formula, symmetry, case, method, remark, result
monoclinic ZrO2, P21/c, "Ge on Zr's site next to Si on Zr's site, charge -1, spin 1/2, about C1 symmetry, nucleus: O with 3 Zr at 2.12 to 2.19 Å, 2.57 Å from the atom with the most spin", DD-PBE0 on HSE06 geometries, this charge is never the stable one, isotropic part of the ¹⁷O hyperfine tensor -71.1 MHz; anisotropic part b of the ¹⁷O hyperfine interaction (A∥ = a_iso + 2b) -13.0 MHz; ¹⁷O quadrupolar coupling constant C_Q -0.57 MHz; net unpaired spin inside the atomic Voronoi polyhedron 0.094 electrons
the reaction CH3OH* → CH3O* + H* on Ru(0001) precovered with 1.3 dmbd per nm², -, "1.59 nm² cell, dmbd: 2,3-dimethylbutadiene", r²SCAN+rVV10//rev-vdW-DF2, the same calculation in rev-vdW-DF2 missed its lab check on clean surfaces' barriers; any barrier to entering the layer is left out, "transition-state level on the energy profile, with the gas-phase reactant as zero -0.17 eV"
amorphous SiO2 with 2.1 OSiMe3 and 2.1 OH per nm², -, "Hf atom (bonded to 4 I, and to 2 O of the surface) of intact adsorbed HfI4, coverage 0.69 per nm²", PBEsol ΔSCF on r²SCAN+rVV10 geometries, "not checked against measurements; one small patch, and a learned potential made the glass; the surface is metastable, as it has a lower form; less sure for a transition metal in a compound", ΔBE(Hf 4f7/2) vs. gas-phase HfI₄ (reference Hf bonded to 4 I) -1.66 eV
gaseous YCl2(OtBu), -, name: (tert-butoxo)dichloroyttrium, ωB97X-D3(BJ), -, zero point energy (ZPE) 3.484 eV
"Ni₂Al₃ on Al-terminated Ni₂Al₃(101̄1) (thermal ALD, pulse order: Ni(CO)₄, Al(CH₃CH(CH₂)CH₃)3)", -, "doses: 10 Pa for 2 s then 100 Pa for 10 s, with 5 s purges", a mean-field microkinetic model on rev-vdW-DF2 (worse than guessing on published processes), "this model missed its lab check; growth from the precursor alone may be false; the model has no sink for the precursor's carbon, so any that stays limits growth; unlimited, CVD-like growth from an endless supply of gas, off the film's composition, with solid C favoured; the co-reactant alone keeps depositing its own metal; the precursor alone deposits more if its residues can form a compound; not yet steady", net Al deposition per ALD cycle at 300 °C 48000 atoms/nm²; net Ni deposition per ALD cycle at 300 °C 160 atoms/nm²
reactant complex of the gas-phase protolysis Pt(CH3)(cod)Cl + HCl → Pt(cod)Cl2 + CH4, -, "singlet; cod: 1,5-cyclooctadiene", ωB97X-D3(BJ), -, distance between the H and C atoms that become bonded in the reaction 3.57 Å; hydrogen-carbon bond order from Mayer analysis for the bond that the reaction forms 0.00
pristine (010) facet of β-phase Ga₂O₃, -, "surface Ga atom (bonded to 3 O, and to F of the adsorbate; 0.1 Å below the adsorbate-free surface's top heavy atom) beside reacted SiF4 (split into F3Si (on Ga and O) and F (on Ga)), coverage 0.73 per nm²", HSE06 ΔSCF on r²SCAN+rVV10 geometries, "its lab check passed, but had no case like this; the surface is metastable, as it has a lower form; its calibration, in a metal, may not carry over; other products may be lower", binding energy E_b of the gallium 2p3/2 level with respect to the vacuum level of the surface without adsorbates (calibrated to one measured line) 1123.36 eV
a-GaZnO (Ga:Zn = 1:2), -, "O atom (neighbours Ga at 1.82 Å (which has 4 O), Zn at 1.91 Å (5 O), Zn at 1.91 Å (4 O); 3.08 Å from the defect) at an O vacancy holding two H (charge 0; as two H on metals; the missing O was bonded to 1 Ga and 3 Zn; nearest metals Zn at 2.0 Å, Ga at 2.2 Å, Zn at 2.3 Å, Zn at 2.3 Å and Ga at 3.3 Å)", LAK on r²SCAN geometries, such values missed their lab check; a learned potential made the glass, nuclear quadrupole coupling constant C_Q of ¹⁷O 3.95 MHz; electric-field-gradient (EFG) asymmetry η 0.75
"a rearranged form of hydroxylated tetragonal SrTiO3(001), SrO-ended, with OH that bridge two Sr and lattice OH, after replacing 6.6 OH per nm² by Br", -, 1.21 nm² cell, r²SCAN+rVV10, "a rebuilt layer, which a real surface needn't reach", "E_VBM − E_vac for the upper half of the slab -6.89 eV; lowest unoccupied state in the upper half of the slab, referenced to the vacuum level -5.01 eV"
Aurivillius-phase SBT, Cmc2₁, substitutional Ir impurity at the Sr site, HSE06 hybrid DFT, -, d_NN(Ir–O) at q = +3 1.90 Å; magnitude of the Ir displacement from its lattice site for defect charge +3 1.06 Å; d_NN(Ir–O) at q = +2 1.93 Å; magnitude of the Ir displacement from its lattice site for defect charge +2 0.82 Å; d_NN(Ir–O) at q = +1 1.93 Å; magnitude of the Ir displacement from its lattice site for defect charge +1 1.11 Å
amorphous In-Ga-Zn oxide (In:Ga:Zn = 3:2:1), -, "Ga atom (bonded to 4 O; 2.64 Å from the defect) at an O vacancy holding two H (charge +2; as one H on metal and a hydroxyl; the missing O was bonded to 2 In and 2 Ga; nearest metals Ga at 1.7 Å, In at 2.3 Å, In at 2.4 Å, Ga at 2.6 Å and In at 3.5 Å)", r2SCAN meta-GGA, such values missed their lab check; a learned potential made the glass, ⁷¹Ga C_Q -38.3 MHz; electric-field-gradient (EFG) asymmetry η 0.58
Cl-terminated Si₀.₅Ge₀.₅(100)-(2×1) with one Cl per dimer atom, -, "etch step (*Ge)GeCl3 → *GeCl + GeCl2(g) (GeCl2 leaving; once the site has reacted with 2 HCl), at the Ge that starts bonded to Cl at 2.15, Cl at 2.15, Cl at 2.16 and Ge at 2.49 Å, whose 2.15 Å bond breaks, whose 2.49 Å bond breaks, 1.22 nm² cell", HSE06-D3(BJ)//r²SCAN+rVV10 with a ωB97M-V cluster correction, r2SCAN+rVV10 missed its lab check on barriers; includes the strain of a crowded layer; one random arrangement of the alloy, activation energy 1.04 eV
unsupported (101) thin film of I41/amd anatase TiO₂ with a thickness of 6 metal-atom layers, -, "2×1 cell, bare, doped with 2 In for Ti and 1 O vacancy per 39 Å² cell, dopants in the middle layers", r²SCAN+rVV10, not checked against measurements, ECN_av(In) 5.4; average bond length d_avg at the In site 2.098 Å; mean In Bader charge 1.97 e; smallest indium–indium spacing 3.05 Å; shortest In–V_O distance 1.85 Å; average change in bond vectors far from the dopants 0.02 Å
amorphous In-Ga-Zn oxide (In:Ga:Zn = 10:1:1), -, "O atom (bonded to 3 In and 1 Ga at 1.91 to 2.30 Å), defect-free, quenched sample 6", r2SCAN meta-GGA, such values missed their lab check; a learned potential made the glass, nuclear quadrupole coupling constant C_Q of ¹⁷O 3.35 MHz; electric-field-gradient (EFG) asymmetry η 0.83
slab of Si(110) whose top-layer atoms are each capped with one F, -, "etch step (*Si)(*SiF)2SiF + F2(g) → (*Si)(*SiF)SiF2 + *SiF2 (F2 breaking the Si-Si chain bond), 1.25 nm² cell", transition-state theory on HSE06-D3(BJ)//r²SCAN+rVV10, "r2SCAN+rVV10 missed its lab check on barriers; a lower path may exist; for an etchant aimed at that atom, though a free one may go elsewhere", log10(r/s⁻¹) for barrier crossing per vacant site from the gas at 1 Torr and 25 °C -2.0; log10(r/s⁻¹) for barrier crossing per vacant site from the gas at 1 Torr and 250 °C 0.4; log10(r/s⁻¹) for barrier crossing per vacant site from the gas at 1 Torr and 600 °C 1.8
amorphous In-Ga oxide (In:Ga = 2:1), -, "In atom (bonded to 4 O; to 5 O without the defect; 2.41 Å from the defect) at interstitial H (charge +1; as a hydroxyl; nearest metals In at 2.4 Å, In at 2.4 Å, In at 3.0 Å, Ga at 3.1 Å and Ga at 3.1 Å)", HSE06 on r²SCAN geometries, "such values missed their lab check, which had only other elements; a learned potential made the glass; the sign means little, as η is near 1", ¹¹⁵In nuclear quadrupole coupling constant (C_Q) -309 MHz